Simulation summary

The neutral N vacancy (V_N) (site 1 of 2) in orthorhombic ScAlN2 (space group Pna21) (32-atom supercell, elemental reference states) was studied in DFT (PBEsol), where its formation energy E_f equals 4.37 eV.
A neutral interstitial H atom (H_i) in tetragonal In5Ga3N8 (space group P-4) (32-atom supercell, elemental reference states) was studied in SevenNet-l3i5 (machine-learned potential), where its formation energy E_f equals 0.48 eV.
Within DFT-LDA, the neutral As vacancy (V_As) in hexagonal Ag3As (space group P63cm) (24-atom host supercell, Ag-rich regime) (remark: doubtful: it includes the strain energy of another functional's geometry) is found to have a formation energy E_f of 1.12 eV.
The neutral Cu vacancy (V_Cu) in C15 MgCu2 (24-atom host supercell, Mg-rich regime) was studied in r2SCAN meta-GGA, where its formation energy E_f equals 1.01 eV.
Within DFT-LDA, the neutral Si vacancy (V_Si) (site 6 of 13) in rhombohedral GeSi13 (space group R3m) (42-atom host supercell, Si-rich regime) (remark: doubtful: it includes the strain energy of another functional's geometry) is found to have a formation energy E_f of 3.91 eV.
Neutral Pd on the Ni site (Pd_Ni) in trigonal PdNi2 (space group P-3m1) (27-atom host supercell, Ni-rich regime) was studied in SevenNet-0 (machine-learned potential), where its formation energy E_f equals -0.17 eV.
Within PET-MAD-S 1.6 (machine-learned potential), neutral S on the Ta site (S_Ta) (next to 6 S) in trigonal WTaS3Se (space group P3m1) (36-atom supercell, elemental reference states) (remark: doubtful: it includes the strain energy of another functional's geometry) is found to have a formation energy E_f of 5.90 eV.
The neutral Al vacancy (V_Al) in tetragonal Ba2AlTaO6 (space group P4/mmm) (40-atom supercell, elemental reference states) was studied in revPBE (remark: doubtful: it includes the strain energy of another functional's geometry), where its formation energy E_f equals 9.96 eV.